With r²SCAN+rVV10, we obtain for a 1T-PtSe₂-monolayer-supported Sb4 cluster (lowest form found, unreacted with the surface) (remark: this method missed its lab check; the intact adatom is only metastable) a binding energy per atom relative to isolated adatoms (positive = bound) of 1.79 eV and a reaction energy for cluster(N) → cluster(N−1) + isolated adatom, all adsorbed of 2.95 eV.

With DFT-PBEsol, we obtain for the Co_5 cluster on α-cristobalite SiO₂(101) (4.9 NH₂/nm²) (lowest form found, unreacted with the surface) (remark: the same calculation in r2SCAN+rVV10 missed its lab check; may include a change of the surface itself; the surface is metastable, as it has a lower form) a binding energy per atom relative to isolated adatoms (positive = bound) of 0.98 eV, a formation energy per atom relative to the bulk metal of 2.53 eV and a per-atom atomisation energy of the adsorbed cluster into gas-phase atoms, leaving the clean slab of 3.29 eV.

Calculations on Rh_5 on clean RuAl(110) (lowest form found, unreacted with the surface) with r²SCAN+rVV10 (remark: this method missed its lab check; a larger cell may hold a lower, longer shape; the program warned about an electronic state; the slab's magnetism may be an artefact) yield a binding energy per atom relative to isolated adatoms (positive = bound) of 0.28 eV and a reaction energy for cluster(N) → cluster(N−1) + isolated adatom, all adsorbed of 0.50 eV.

Calculations on Bi3/Al(111) (lowest form found, unreacted with the surface) with RPBE (remark: the same calculation in r2SCAN+rVV10 missed its lab check) yield a binding energy per atom relative to isolated adatoms (positive = bound) of -0.14 eV, a reaction energy for cluster(N) → cluster(N−1) + isolated adatom, all adsorbed of -0.19 eV and a per-atom atomisation energy of the adsorbed cluster into gas-phase atoms, leaving the clean slab of 2.38 eV.

With RPBE, we obtain for a 6-atom Al cluster on bare C54-TiSi₂(001) (lowest form found, unreacted with the surface) (remark: the same calculation in r2SCAN+rVV10 missed its lab check; a larger cell may hold a lower, longer shape; rests on an intact structure that is metastable against reacting with the surface; the thin slab distorts; the surface is metastable, as it has a lower form) a binding energy per atom relative to isolated adatoms (positive = bound) of 0.43 eV and a reaction energy for cluster(N) → cluster(N−1) + isolated adatom, all adsorbed of 0.54 eV.

Calculations on Bi_2 on Mo(110)-(2×1)-O (0.5 ML, threefold hollow sites) (lowest form found, unreacted with the surface) with RPBE (remark: the same calculation in r2SCAN+rVV10 missed its lab check) yield a binding energy per atom relative to isolated adatoms (positive = bound) of -0.02 eV, a reaction energy for cluster(N) → cluster(N−1) + isolated adatom, all adsorbed of -0.04 eV and a per-atom atomisation energy of the adsorbed cluster into gas-phase atoms, leaving the clean slab of 2.22 eV.

Calculations on Re3/Cu(100) (lowest form found, unreacted with the surface) with RPBE (remark: the same calculation in r2SCAN+rVV10 missed its lab check) yield a binding energy per atom relative to isolated adatoms (positive = bound) of 1.63 eV, a reaction energy for cluster(N) → cluster(N−1) + isolated adatom, all adsorbed of 2.18 eV, a formation energy per atom relative to the bulk metal of 2.73 eV and a per-atom atomisation energy of the adsorbed cluster into gas-phase atoms, leaving the clean slab of 4.31 eV.

With r²SCAN+rVV10, we obtain for a 4-atom Ir cluster on CH₃-terminated Si(111), with one CH₃ per top-layer Si atom (lowest form found, unreacted with the surface) (remark: this method missed its lab check; may include a change of the surface itself; an atom lies within the surface; includes the cost of raising sunken adatoms to the surface; rests on an intact structure that is metastable against reacting with the surface) a binding energy per atom relative to isolated adatoms (positive = bound) of -2.01 eV and a reaction energy for cluster(N) → cluster(N−1) + isolated adatom, all adsorbed of -0.63 eV.

Calculations on a 4-atom Zn cluster on the bare, p(2×2)-reconstructed Ge(100) surface with buckled dimers (lowest form found, unreacted with the surface) with HSE06+D3(BJ)//r²SCAN+rVV10 (remark: the same calculation in r2SCAN+rVV10 missed its lab check; may include a change of the surface itself) yield a binding energy per atom relative to isolated adatoms (positive = bound) of 0.21 eV, a per-atom atomisation energy of the adsorbed cluster into gas-phase atoms, leaving the clean slab of 1.30 eV and a reaction energy for dissociation into adsorbed fragments of 2 and 2 atoms of 0.32 eV.

Calculations on Sn_5 on clean ZrN(100) (lowest form found, unreacted with the surface) with DFT-PBEsol (remark: the same calculation in r2SCAN+rVV10 missed its lab check) yield a binding energy per atom relative to isolated adatoms (positive = bound) of -0.03 eV, a reaction energy for cluster(N) → cluster(N−1) + isolated adatom, all adsorbed of -0.10 eV and a reaction energy for dissociation into adsorbed fragments of 3 and 2 atoms of -0.20 eV.

With DFT-PBEsol, we obtain for supported Re_3 cluster on bare β-phase Mo₂N(001) (lowest form found, unreacted with the surface) (remark: the same calculation in r2SCAN+rVV10 missed its lab check; rests on an intact structure that is metastable against reacting with the surface) a binding energy per atom relative to isolated adatoms (positive = bound) of 0.66 eV, a reaction energy for cluster(N) → cluster(N−1) + isolated adatom, all adsorbed of 1.43 eV, a formation energy per atom relative to the bulk metal of 2.10 eV and a per-atom atomisation energy of the adsorbed cluster into gas-phase atoms, leaving the clean slab of 6.69 eV.

With DFT-PBEsol, we obtain for Fe3 cluster adsorbed on monolayer MoTe₂ (lowest form found, unreacted with the surface) (remark: the same calculation in r2SCAN+rVV10 missed its lab check; an atom lies within the surface; includes the cost of raising sunken adatoms to the surface; rests on an intact structure that is metastable against reacting with the surface) a binding energy per atom relative to isolated adatoms (positive = bound) of -0.79 eV and a reaction energy for cluster(N) → cluster(N−1) + isolated adatom, all adsorbed of -0.22 eV.

With r²SCAN+rVV10, we obtain for Nb_3/F-TiN(111) (full F layer on the next N sites) (lowest form found, including any reaction with the surface) (remark: this method missed its lab check; it reacts with the surface, and a lower structure may well be missing; an idealized termination) a binding energy per atom relative to isolated adatoms (positive = bound) of 1.85 eV, a formation energy per atom relative to the bulk metal of 2.31 eV and a per-atom atomisation energy of the adsorbed cluster into gas-phase atoms, leaving the clean slab of 4.45 eV.

With DFT-PBEsol, we obtain for Sn_5 on clean TaC(100) (lowest form found, unreacted with the surface) (remark: the same calculation in r2SCAN+rVV10 missed its lab check; a larger cell may hold a lower, longer shape) a binding energy per atom relative to isolated adatoms (positive = bound) of 0.07 eV, a reaction energy for cluster(N) → cluster(N−1) + isolated adatom, all adsorbed of 0.06 eV and a reaction energy for dissociation into adsorbed fragments of 3 and 2 atoms of -0.04 eV.

Calculations on Sb2 cluster adsorbed on monolayer MoSe₂ (lowest form found, unreacted with the surface) with r²SCAN+rVV10 (remark: this method missed its lab check) yield a binding energy per atom relative to isolated adatoms (positive = bound) of 1.33 eV, a reaction energy for cluster(N) → cluster(N−1) + isolated adatom, all adsorbed of 2.65 eV and a per-atom atomisation energy of the adsorbed cluster into gas-phase atoms, leaving the clean slab of 1.59 eV.

With r²SCAN+rVV10, we obtain for a 5-atom In cluster on bare CoSi2(111), ending in a Si-Co-Si trilayer (lowest form found, unreacted with the surface) (remark: this method missed its lab check; a much lower form may have been missed; a larger cell may hold a lower, longer shape; the flat form may be barely stable, or a saddle; the heaped form may be barely stable, or a saddle; the flat form isn't level) a binding energy per atom relative to isolated adatoms (positive = bound) of -0.27 eV, a reaction energy for cluster(N) → cluster(N−1) + isolated adatom, all adsorbed of -0.79 eV, a per-atom atomisation energy of the adsorbed cluster into gas-phase atoms, leaving the clean slab of 3.20 eV and a reaction energy for dissociation into adsorbed fragments of 3 and 2 atoms of -0.76 eV.

Calculations on Mg_3/θ-TaN(0001)-Ta (clean surface, Ta-terminated) (lowest form found, unreacted with the surface) with RPBE (remark: the same calculation in r2SCAN+rVV10 missed its lab check) yield a binding energy per atom relative to isolated adatoms (positive = bound) of -0.06 eV, a reaction energy for cluster(N) → cluster(N−1) + isolated adatom, all adsorbed of -0.06 eV, a formation energy per atom relative to the bulk metal of -0.54 eV and a per-atom atomisation energy of the adsorbed cluster into gas-phase atoms, leaving the clean slab of 1.87 eV.